DFT results

hexagonal Bi2CuAuBa2 in P-6m2, under an applied pressure of 6 GPa
functional: r2SCAN
V/N: 28.6 Å^3/atom

VCu in P4/mmm
functional: HSE06
remark: doubtful: it includes the strain energy of another functional's geometry
formation energy from the elements: 0.20 eV/atom

tetragonal Co4Rh3Ni in P4mm, uniaxially strained by -1.5% along [110]
functional: GAM
mean density of states in a window of roughly ±0.2 eV centred on EF: 1.232 states/eV per atom
spin polarization around the Fermi energy: -41.78 %
largest on-site spin moment: 1.917 μB

hexagonal CuNiSr2 in P6_3/mmc
functional: WC
formation energy from the elements: -0.02 eV/atom

triclinic C6H12N2O8 in P-1
functional: HISS
calculated direct band gap: 6.237 eV

trigonal FeBaSbO6 in P312, alternating spin-up and spin-down (10-10) planes
functional: r2SCAN
density ρ: 5.180 g/cm³
mean nearest-neighbour distance: 1.969 Å

C2H8Cl2N4O2Zn in P-1
functional: HSE06+D3
V/N: 11.4 Å^3/atom

rhombohedral GaCo2La2 in R-3m, in the La2Co2Si lattice
functional: HSE06
calculated bandgap: 0.00 eV

triclinic ordered Ge1.5Si0.5C in P1, under an applied pressure of 5 GPa
functional: SCAN
mean density of states in a window of roughly ±0.2 eV centred on EF: 0.062 states/eV per atom

tetragonal GaKSiS4 in I-4
functional: r2SCAN
formation energy from the elements: -1.02 eV/atom

V3BC3 in Imm2
functional: HSE06
V/N: 7.9 Å^3/atom

tetragonal Co2NbTiSi4 in P-4m2
functional: SevenNet-0 (machine-learned potential)
isotropic shear modulus μ (Hill approximation): 38.81 GPa
Hill-averaged Young's modulus: 108.7 GPa
elastic constant C11: 209.5 GPa
elastic constant C12: 191.1 GPa
elastic constant C13: 144.5 GPa
elastic constant C33: 269.6 GPa

trigonal WNb3C2N2 in P3m1
functional: r2SCAN
density ρ: 9.967 g/cm³
mean nearest-neighbour distance: 2.177 Å
lattice parameter a: 2.989 Å
c: 11.08 Å
mean distance d_avg of the 6 nearest atoms from the W site: 2.177 Å

monoclinic SnPdCu4 in C2
functional: MACE-MPA-0 (machine-learned potential)
formation energy from the elements: -0.09 eV/atom

tetragonal In3Ru in P4_2/mnm, +1.5% (110) biaxial strain
functional: r2SCAN
E_strain: 5.301 meV atom⁻¹
average in-plane stress (σxx + σyy)/2 (tensile > 0): 2.517 GPa

tetragonal Pt6TiCd in P4/mmm
functional: rMS-RPBEl
mean density of states in a window of roughly ±0.2 eV centred on EF: 0.692 states/eV per atom